Compound  Symmetry  expt.  Method  Remark  Result
Ni3Pt2  I4/mmm  -  DFT (r2SCAN)  -  magnetic moment 0.59 μ_B/atom
CsYSiO₄  #11  -  r2SCAN shifted to the HSE06 gap  -  lowest photon energy with direct absorption coefficient α_dir ≥ 1 μm⁻¹ 6.61 eV; calculated energy difference ΔE (absorption onset minus band gap) 0.38 eV; lowest photon energy with direct absorption coefficient α_dir ≥ 10 μm⁻¹ 7.38 eV; direct optical absorption coefficient α at λ = 589 nm 0.00 per μm; ideal solar cell efficiency η (thickness L = 0.5 μm, direct absorption) 0.0 %
BaMnAgP  P4/nmm  -  hybrid DFT (HSE06)  -  calculated band gap 0.00 eV
La3Pt4Al4  Immm  -  DFT (r2SCAN)  -  PDOS(EF) of lanthanum 5d orbitals per eV per atom of La 0.65; PDOS(EF) of lanthanum 4f orbitals per eV per atom of La 0.071; PDOS(EF) of platinum 5d orbitals per eV per atom of Pt 0.13; PDOS(EF) of aluminum 3p orbitals per eV per atom of Al 0.34
Nb₄W₃Mo₄  #12  -  DFT (r2SCAN)  -  calculated energy gap including spin-orbit interaction 0.00 eV
ScTi₃As₂  #107  -  DFT (r2SCAN)  -  logarithmic derivative of the magnetic moment with respect to volume 2.62; incompressibility K 123 GPa
La2Co3CuGe4  P-4m2  -  DFT (r2SCAN)  -  EFG Vzz (La) 1.93 ×10²¹ V/m²; EFG asymmetry (La) 0.97; absolute value of eQV_zz/h at the lanthanum nucleus 9.59 MHz; highest NQR transition frequency for La 1.85 MHz; EFG Vzz (Cu) 0.36 ×10²¹ V/m²; EFG asymmetry (Cu) 0.01
NaNbO3  Pmn21  NaNbO3 (Pbcm): band gap 3.28 eV (approximate)  r2SCAN + spin-orbit coupling  -  r2SCAN-calculated gap including spin-orbit effects 2.82 eV
AgCuFeF₆  #15  -  r2SCAN+U shifted to the HSE06 gap  -  lowest photon energy with direct absorption coefficient α_dir ≥ 1 μm⁻¹ 3.14 eV; calculated energy difference ΔE (absorption onset minus band gap) 0.00 eV; lowest photon energy with direct absorption coefficient α_dir ≥ 10 μm⁻¹ 3.24 eV; direct optical absorption coefficient α at λ = 589 nm 0.00 per μm; ideal solar cell efficiency η (thickness L = 0.5 μm, direct absorption) 2.9 %
V₂Ni₉As  #123  -  DFT (r2SCAN)  metallic, and in good metals electrons carry most of the heat  ratio of bulk modulus to shear modulus 2.47; longitudinal speed of sound 6.16 km/s; shear wave velocity 3.16 km/s; average acoustic velocity 3.54 km/s; T_Debye 473 K; lower limit of lattice thermal conductivity 1.4 W/m-K
TbRu₂CP  #63  -  DFT (r2SCAN)  -  dNN(Ru–C) 1.85 Å; dNN(Ru–P) 2.42 Å; dNN(Tb–C) 2.63 Å
Au₂SbP₂  #12  -  DFT (r2SCAN)  -  average QTAIM charge of Au -0.12 e; average QTAIM charge of Sb 0.51 e; average QTAIM charge of P -0.14 e
TbDyAg₂O₄  #164  -  DFT (r2SCAN)  -  formation energy from the elements -2.49 eV atom⁻¹
Tl3InCr2Se6  C2/m  -  r2SCAN+rVV10  -  calculated band gap 0.00 eV
La₂Pd₅Au₅  #47  -  DFT (r2SCAN)  -  dNN(Pd–Au) 2.70 Å; minimum Au–Au interatomic distance 2.73 Å; minimum Pd–Pd interatomic distance 2.75 Å; dNN(La–Pd) 3.14 Å
CaPdGeO₅  #15  -  DFT (r2SCAN)  -  formation energy from the elements -1.74 eV atom⁻¹
Mg₅Au₂In₄  #55  -  DFT (r2SCAN)  -  PDOS(EF) of gold 5d orbitals per eV per atom of Au 0.049; PDOS(EF) of indium 5s orbitals per eV per atom of In 0.10; PDOS(EF) of indium 5p orbitals per eV per atom of In 0.48
Rb₂Ag₂NpS₄  #12  -  r2SCAN+rVV10  -  spacing between the uppermost valence band and the next one of like spin 0.29 eV
ErCu(TeO3)2Cl  P21/c  -  r2SCAN+U  -  μ_net without 4f moments 0.00 μB per formula unit
KIn₃Cr₂O₈(OH)₆  #166  -  DFT (r2SCAN)  -  Eg (r2SCAN, no SOC) 2.94 eV
YCo₂Al₅  #71  -  DFT (r2SCAN)  -  real dielectric function ε1(633 nm) 2.2; imaginary part of the dielectric function at 633 nm 19
Ba₂TiVS₆  #164  -  hybrid DFT (HSE06)  -  calculated band gap 1.03 eV
KV(CO₃)₂  #2  -  r2SCAN+U  -  formation energy from the elements -1.97 eV atom⁻¹
Ti₂CoRh  #123  -  DFT (r2SCAN)  -  Drude plasma frequency 4.56 eV; square root of the mean-square Fermi velocity 3.88 ×10⁵ m/s; ρλ 9.75 ×10⁻¹⁶ Ω m²; smallest principal plasma frequency 4.19 eV; max. plasma freq. 5.23 eV; electrical resistivity times electron mean free path (ρ·λ) for transport along the best axis 7.41 ×10⁻¹⁶ Ω m²